Calculations on orthorhombic Hf2MoN (Immm) with HSE06 hybrid DFT yield a formation enthalpy of -0.6 eV per atom.
With r2SCAN meta-GGA, we obtain for tetragonal SrCa2Zn (P4/mmm) a formation enthalpy of -0.1 eV per atom.
With RPA@r²SCAN, we obtain for SnHfO3 (Pm-3m) a formation enthalpy of -2.5 eV per atom.
Calculations on monoclinic Rh3Cu6InSn2 (C2/m) with r2SCAN meta-GGA yield a formation enthalpy of -0.2 eV per atom.
With DFT-LDA, we obtain for cubic CrCo3 (Pm-3m) a formation enthalpy of 0.0 eV per atom.
With vdW-DF3-opt2, we obtain for RbKZn2As2 (P-3m1) a formation enthalpy of -0.5 eV per atom.
With PET-OMAD-S (machine-learned potential), we obtain for tetragonal NbIr5Al4 (P4/mmm) a formation enthalpy of -0.9 eV per atom.
With r2SCAN meta-GGA, we obtain for tetragonal YRhSi (P4/nmm) a formation enthalpy of -1.1 eV per atom.